Simulation summary

| Crystal | Case | Functional | Remark | Result | experiment |
|---|---|---|---|---|---|
| La$_3$Al on amorphous SiO$_2$ | - | r2SCAN with HSE06 band edges | a learned potential made the glass; doubtful | p-SBH 6.058 eV | - |
| P6$_3$/mmc PtSn(10$\bar{1}$1) on top of I$\bar{4}$ Ni$_3$P(110) | - | r2SCAN+rVV10 | - | work of separation W$_{sep}$ 2.52 J/m^2; shortest interfacial contact distance 2.26 angstrom; contact potential difference 0.00 eV | - |
| Zr$_3$Ir in contact with Si(001) | - | DFT-r2SCAN | - | interfacial energy -0.35 J/m^2 | - |
| Fm$\bar{3}$m MgO(100) on top of Fm$\bar{3}$m NiO(100) | - | r2SCAN+rVV10 | - | work of separation W$_{sep}$ 2.64 J/m^2; shortest interfacial contact distance 2.09 angstrom; interfacial dipole -1.01 eV | - |
| Mg on GaN(10-10) | - | r2SCAN with HSE06 band edges | this method failed its lab check | n-SBH 1.86 eV; p-SBH 1.30 eV | Mg on GaN: Schottky barrier for electrons 0.77 eV (ion sputtered and annealed surface, XPS), Schottky barrier for holes 1.92 eV (ion sputtered and annealed surface, XPS) |
| Ge in place of Si at the interface of SiO2 on Si(111), abrupt model | 1.95×10¹⁴ per cm² | DFT-r2SCAN | an idealized interface; this method failed its lab check | impurity energy at the interface relative to the Si interior -0.09 eV; ΔV$_{dopant}$ (electron energy, SiO$_2$ − Si) -0.03 eV | - |
| W$_5$Si$_3$ in contact with Si(111) | - | DFT-r2SCAN | - | interfacial energy 1.38 J/m^2 | - |
| Fm$\bar{3}$m LaMg$_3$(100) on top of P2$_1$/c La$_2$Si$_2$O$_7$(011) | - | r2SCAN+rVV10 | this method failed a lab check: work of separation | work of separation W$_{sep}$ 1.10 J/m^2 | - |
| amorphous Y$_2$Zr$_2$O$_7$/ML WSe$_2$ insulator-semiconductor interface | - | DFT-r2SCAN | a learned potential made the glass; this method failed its lab check | gate dielectric density 5.109 g cm⁻³; gate dielectric optical permittivity ε$_{opt}$ 4.062 | - |
| In0.3125Al0.6875As0.625P0.375/Ge on Ge(110) | - | HSE06 + SOC | - | VBM of In$_{0.3125}$Al$_{0.6875}$As$_{0.625}$P$_{0.375}$ relative to Ge -1.051 eV; calculated band gap E$_g$ of In$_{0.3125}$Al$_{0.6875}$As$_{0.625}$P$_{0.375}$ 1.827 eV; calculated band gap E$_g$ of Ge 0.716 eV | - |
| I$\bar{4}$2d AgAlSe$_2$(101) on top of F$\bar{4}$3m CdSe(110) | - | r2SCAN+rVV10 | - | work of separation W$_{sep}$ 0.37 J/m^2; shortest interfacial contact distance 2.42 angstrom; interfacial dipole 0.36 eV | - |
| ML WSe$_2$ contacted by Hf(0001) | - | r2SCAN+rVV10 | - | unrelaxed work of separation W$_{sep}$ 1.321 J/m^2; vertical separation d$_z$ at the interface 2.516 angstrom; work function Φ of the contact 4.577 eV; vacuum level shift on adding the 2D layer -0.369 eV | - |
| P6/mmm SrPd$_5$(10$\bar{1}$0) on top of P$\bar{6}$2m Pt$_2$Ge(10$\bar{1}$0) | - | r2SCAN+rVV10 | - | work of separation W$_{sep}$ 3.17 J/m^2; shortest interfacial contact distance 2.34 angstrom; contact potential difference 0.19 eV | - |
| P$\bar{4}$2$_1$m BaTe$_3$(100)/I4/mmm Th$_2$N$_2$Te(103) interface | - | r2SCAN+rVV10 with HSE06 band edges | - | VBM of BaTe$_3$ relative to Th$_2$N$_2$Te -0.56 eV; CBM of BaTe$_3$ relative to Th$_2$N$_2$Te -1.22 eV | - |
| PtGa$_2$ in contact with 6H-SiC(000$\bar{1}$) | - | DFT-r2SCAN | - | interfacial energy 1.63 J/m^2 | - |
| I$\bar{4}$2d CuInSe$_2$(110)/Fd$\bar{3}$m Ge(110) interface | - | r2SCAN+rVV10 | this method missed its lab check | CBM of CuInSe$_2$ relative to Ge -0.79 eV | the interface of Ge with CuInSe2: conduction band offset 0.25 eV (Ge's edge is the higher, amorphous Ge on fractured CuInSe2, staggered gaps, photoemission) |